First-principles data

Calculations on an isolated C⁰–O⁰ atom pair (pair energy minus the sum of the isolated-atom energies, lowest state found) with scalar-relativistic ωB97M-V (remark: not checked against measurements) yield an interaction energy at a separation of 0.6 Å of 62.96 eV, an interaction energy at a separation of 0.7 Å of 23.90 eV, an interaction energy at a separation of 0.8 Å of 3.908 eV, an interaction energy at a separation of 0.9 Å of -5.805 eV and an interaction energy at a separation of 1 Å of -10.00 eV.